Compound  Space group  Functional  Remark  Energy of formation [eV per atom]
ReSTe  P6_3mc, hexagonal  MACE-MPA-0 (machine-learned potential)  doubtful: it includes the strain energy of another functional's geometry  0.02